DFT results

monoclinic InAlP$_2$ (indium aluminum phosphide) [Cm], As-on-P substitution (AsP) (site 1 of 6), sublattice concentration 1/18 by HSE06 hybrid DFT => substitutional energy 0.12 eV
hexagonal RbMo₃Se₃ [P6₃/m, No. 176], (0001) face, 6.7 Å film by SevenNet-l3i5 (machine-learned potential) => surface formation energy 0.69 J/m^2
triclinic AuCuSn$_2$ intermetallic [P$\bar{1}$], Ga-on-Sn substitution (GaSn) (site 3 of 3), sublattice concentration 1/12 by DFT (PBEsol) => substitutional energy 0.11 eV
Hf6MnSn2 [P-62m], Bi substituting for Sn, 1 in 6 by r²SCAN+rVV10 (remark: doubtful) => substitutional energy 0.57 eV
trigonal Ti$_6$NO$_2$ [P$\bar{3}$1m] by r²SCAN-L => DOS within ~0.2 eV of E$_F$ 0.674 states/eV per atom
rhombohedral Mg$_2$Cd$_2$S$_3$Te [R3m], (11$\bar{2}$0) slab, 4.2 Å thick film by HSE06 hybrid DFT => VBM depth below vacuum 6.58 eV
TiRu2Ge [Fm-3m], (110) surface, 6.4 Å film by r2SCAN meta-GGA => avg. NN distance r$_{NN}$ 2.544 Å, height difference between the highest and lowest nuclei in the film 4.476 Å, shortest nearest-neighbor distance 2.494 Å
Ta3Al2 [P4/mbm], (100) surface, 13.8 Å film by HISS+SOC => DOS within ~0.2 eV of E$_F$ 0.387 states/eV per atom
tetragonal IrNi$_4$ intermetallic [I4/m], (110) slab, 11.9 Å thick film by DFT-LDA (remark: doubtful: the smearing may have much effect on the result) => net spin moment 0.03 Bohr magnetons per atom
monoclinic YSbS$_3$ [P2$_1$/m], (010) slab, 6.1 Å thick film by HISS => theoretical lowest direct bandgap 2.144 eV
tetragonal rutile VO$_2$, (001) slab, 7.0 Å thick film by DFT (PBEsol) => DOS within ~0.2 eV of E$_F$ 0.477 states/eV per atom, spin polarization ratio near the Fermi energy 79.71 %, largest local magnetic moment (spin contribution) 0.679 Bohr magnetons
hexagonal delafossite YCuO$_2$, (11$\bar{2}$0) slab, 5.3 Å thick film by HISS (remark: doubtful: it includes the strain energy of another functional's geometry) => surface formation energy 1.21 J/m^2
orthorhombic YbBr$_2$ (ytterbium bromide) [Pbcn], (010) slab, 8.1 Å thick film by DFT (PBEsol) => electron affinity 2.85 eV
rhombohedral TaWS$_4$ (tantalum tungsten sulfide) [R3m], Bi-on-S substitution (BiS) (site 4 of 4), sublattice concentration 1/16 by rVV10 => DOS within ~0.4 eV of E$_F$ 0.302 states/eV per atom
hexagonal Hf$_2$Mo$_3$Si (hafnium molybdenum silicide) [P6$_3$/mmc], Zr-on-Hf substitution (ZrHf), 8.33% Zr-doped by r2SCAN meta-GGA => DOS within ~0.4 eV of E$_F$ 0.678 states/eV per atom
orthorhombic In$_2$GaTe$_2$Se [Imm2], (100) slab, 8.4 Å thick film by HSE06 hybrid DFT => work function φ 4.62 eV